Simulation summary

According to r2SCAN+rVV10, the (211) surface of ThTe (Pm-3m) has a specific surface energy of 1.23 J m-2.
At the DFT (r2SCAN) level, AcPd2Ga3 (P6/mmm) shows a net magnetic moment μ of 0.00 μB per atom.
According to r2SCAN+rVV10, Cd₂OF₂ (P-3m1, #164) has a net magnetic moment μ of 0.00 μB per atom.
According to DFT (r2SCAN), Ti₆N₂H (P-31m, #162) has a net magnetic moment μ of 0.00 μB per atom.
At the r2SCAN+rVV10 level, CsPaO₃ (Cmcm, #63) shows a ΔEf of -3.25 eV/atom.
At the DFT (PBE) level, CsCuNiSe2 (I-4m2) shows a net magnetic moment μ of 0.00 μB per atom.
At the the learned potential PET-MAD (on structures that it relaxed and DFT didn't) level, La₂Pt₂O₇ (Fd-3m, #227) (ion: Cu, by: interstitial) shows a ML-potential diffusion barrier for interstitial Cu of 1.75 eV and an energy barrier for interstitial copper migration in three dimensions from a machine-learned interatomic potential of 1.75 eV.
At the DFT (r2SCAN) level, a (331) slab of C15 HfW₂ (Fd-3m, #227) shows a specific surface energy of 3.43 J m-2.
According to DFT (r2SCAN), Ni₃OsIr₂Pt₂ (P4/mmm, #123) has a D_calc of 17.91 g/cm^3, an energy above the lowest-energy combination of other phases of 30 meV/atom, a cohesive energy of 6.01 eV/atom and an electronic DOS g(EF) of 1.03 per eV per atom.
According to VASP (PBE+U), Ga₂₈In₈N₃₆:Ba (10 nm thick) has a trap energy measured from the top of the valence band of 1.012 eV, an activation energy for electron capture of 0.478 eV, a log10(τ_SRH) of -3.99 s and a base-10 logarithm of the internal quantum efficiency at 10 A·cm⁻² of 1.93 %.
At the r2SCAN+rVV10 level, HfGeTe (P4/nmm, #129) shows a net magnetic moment μ of 0.00 μB per atom.
At the a learned potential, on slabs that it relaxed and DFT didn't level, CaY₂CF₄ (R-3m, #166) shows an area-weighted surface energy of the Wulff shape (MLIP-relaxed slabs, no DFT relaxation) of 0.66 J m-2, a surface area share of the dominant form in the equilibrium morphology (slabs relaxed by ML potential, not DFT) of 53 %, a Wulff shape flatness (MLIP-relaxed slabs, no DFT relaxation) of 2.05, a Wulff shape elongation (MLIP-relaxed slabs, no DFT relaxation) of 1 and a Wulff particle sphericity Ψ (surface slabs relaxed by a machine-learning force field, not DFT) of 0.78.
According to our DFT code (PBE), Σ5(310) Mo GB with two segregated B atoms has a γGB of -1.88 J m-2, an ideal work of separation of 5.45 J m-2 and a Rice–Wang embrittling potency of -0.867 eV per solute.
At the DFT (PBE) level, the (10-11) surface of ThSi2 (P6/mmm) shows a specific surface energy of 0.94 J m-2.
At the VASP (PBEsol) level, WS₂:Nb (N_Nb = 10^19 cm⁻³, T_growth = 700 °C, anion share = 0.1) shows a base-10 logarithm of the hole concentration per cm³ of 18.40, an acceptor level measured from the valence-band edge of 0.110 eV, a base-10 logarithm of the equilibrium solubility in cm⁻³ of 20.09 and a supersaturation Δμ of -0.503 eV.
At the DFT (PBE) level, the (0001) surface of CsTa3Se6 (P-62m) (another cut) shows a specific surface energy of 0.29 J m-2.